compound  space group  system  method  remark  E_surf [J/m²]
orthorhombic calcium metagermanate perovskite  -  (100) facet, film 10.6 angstroms in thickness  vdW-DF3-opt2  doubtful: it includes the strain energy of another functional's geometry  1.3
RuZr4  No. 87  (110) facet, film 11.0 angstroms in thickness  HSEsol  doubtful: it includes the strain energy of another functional's geometry  1.7
Ge3SiC  No. 8  (010) facet, film 7.3 angstroms in thickness  HSE  doubtful: it includes the strain energy of another functional's geometry  1.1
Ni6SiS2  No. 107  (100) facet, film 3.5 angstroms in thickness  SG4  doubtful: it includes the strain energy of another functional's geometry  1.5
Sn4AgPd  No. 123  (101) facet, film 3.8 angstroms in thickness  rev-vdW-DF2  doubtful: it includes the strain energy of another functional's geometry  0.6
GdNbO4  C2/c  (010) surface, 5.5 Å film  PET-OMat-S (machine-learned potential)  -  0.9
InMgBr3  No. 62  (010) facet, film 5.9 angstroms in thickness  r2SCAN+rVV10  doubtful: it includes the strain energy of another functional's geometry  0.3
Co4WTi5  No. 123  (101) facet, film 11.8 angstroms in thickness  EAM (force field)  -  2.0
SnMg7  No. 139  (100) facet, film 8.9 angstroms in thickness  HSE  doubtful: it includes the strain energy of another functional's geometry  0.7
Ca3Pt2In3  P-62m  (10-10) surface, 12.7 Å film  r2SCAN+SOC  -  0.9
CsRu2As2  I4/mmm  (101) surface, 15.5 Å film  r²SCAN  -  1.1
Pd8Au  I4/mmm  (100) surface, 12.4 Å film  GGA-PBEsol  -  2.0
Pd2Pt4Mg2B  No. 139  (101) facet, film 18.6 angstroms in thickness  HSE  doubtful: it includes the strain energy of another functional's geometry  1.7
GaPd2Sr2  No. 43  (100) facet, film 10.1 angstroms in thickness  PET-OMAD-S (machine-learned potential)  -  0.8
LiUN2  I41/amd  (001) surface, 16.5 Å film  GGA-PBEsol  -  0.9
Sr2V2O7 (strontium pyrovanadate)  No. 12  (110) facet, film 17.6 angstroms in thickness  r²SCAN  -  0.6
Zr2TiNbN4  P-6m2  (11-20) surface, 6.1 Å film  BEEF-vdW  doubtful: it includes the strain energy of another functional's geometry  2.3
Ni3Pt2  No. 139  (110) facet, film 3.8 angstroms in thickness  MEAM (force field)  -  1.9
Ni2TaMg  No. 123  (110) facet, film 8.7 angstroms in thickness  r2SCAN+rVV10  -  2.0
Ni3Si4  No. 166  (11-20) facet, film 9.0 angstroms in thickness  r²SCAN  -  1.8
CdPb4S5  No. 71  (010) facet, film 11.7 angstroms in thickness  HSE  -  0.1
AuBaO2  No. 194  (11-20) facet, film 8.4 angstroms in thickness  MACE-MPA-0 (machine-learned potential)  -  0.4
Ga3NiBa  No. 107  (100) facet, film 8.8 angstroms in thickness  HSE  doubtful: it includes the strain energy of another functional's geometry  0.8
CaSr8  No. 139  (001) facet, film 11.8 angstroms in thickness  PET-OMat-S (machine-learned potential)  -  0.3
Nb6Mo5Mn  Immm  (001) surface, 6.7 Å film  HISS  doubtful: it includes the strain energy of another functional's geometry  3.1
CdCs2AsH  No. 11  (100) facet, film 21.7 angstroms in thickness  PET-OMat-S+D3(BJ) (machine-learned potential)  -  0.2
Pb3SeTe2  No. 15  (010) facet, film 20.2 angstroms in thickness  HSE  doubtful: it includes the strain energy of another functional's geometry  0.3
CoPtNi2  P4mm  (110) surface, 7.4 Å film  SevenNet-l3i5 (machine-learned potential)  -  2.0
Cs5AuBr4  I4/mmm  (100) surface, 10.2 Å film  HSE  -  0.2
Co2Fe3  No. 139  (001) facet, film 7.0 angstroms in thickness  DFT-LDA  doubtful: it includes the strain energy of another functional's geometry  3.3
WNbSi2C4  No. 156  (11-20) facet, film 4.7 angstroms in thickness  r2SCAN+SOC  doubtful: it includes the strain energy of another functional's geometry  2.1
ScInSe2  R-3m  (11-20) surface, 9.6 Å film  r²SCAN  -  0.6